At the PBE level, orthorhombic Sc6Mn6OsGa16 [Immm, no. 71] shows a magnetization M of 0.3 μ_B/atom.
At the LDA level, FeZn13 [C2/m] (-1% biaxial strain in the (001) plane) shows a magnetization M of 0.0 μ_B/atom.
According to PBEsol, orthorhombic Hf2WTiO8 [Cmm2, no. 35] (-3.6% uniaxial strain parallel to [001]) has a magnetization M of 0.1 μ_B/atom.
At the PBEsol level, Li2MnF5 [C2/c] (+2% uniaxial strain along [010]) (remark: not the ground state) shows a magnetization M of 0.5 μ_B/atom.
According to PBE, rhombohedral TiBiAl2O6 [R3, no. 146] has a magnetization M of 0.1 μ_B/atom.
At the PBEsol level, orthorhombic CoFe [Pmm2, no. 25] (-2% biaxial strain parallel to (001)) shows a magnetization M of 2.1 μ_B/atom. When unstrained CoFe (Pm-3m) is measured, the saturation moment per atom is 2.5 μB (0 K).
At the vdW-DF-C09 level, monoclinic CrI2 [P21, no. 4] (+3% biaxial strain parallel to (010)) shows a magnetization M of 0.0 μ_B/atom.
According to LDA, CoCu [P-6m2] (+2% uniaxial strain along [11-20], other dimensions held) has a magnetization M of 0.8 μ_B/atom.